Simulation summary

## ordered Ge0.25Si0.75 (space group Imm2), biaxially strained by +0.5% in the (010) plane
PBEsol results
lowest optical phonon at the zone centre (negative if imaginary): 71.17 cm⁻¹

## Ge3N4 (space group P31c), at 4 GPa
HSE06@PBE results
calculated band gap: 3.93 eV

## HfNBr, free-standing 2D crystal
PBE0@PBE results
ionization energy: 7.12 eV

## Sn3N4 (space group P31c)
r2SCAN results
calculated band gap: 0.73 eV
observed: Sn3N4 (γ, spinel, Fd-3m): band gap = 1.55 eV